Computed values

| crystal | system | theory | result |
|---|---|---|---|
| cubic Cl3CsPb | - | DFT-PBEsol | orientationally averaged effective hole mass (harmonic average) 0.176 m_e |
| HfSe6VZr | nanosheet | DFT-PBE | ΔE_f -1.08 eV atom⁻¹ |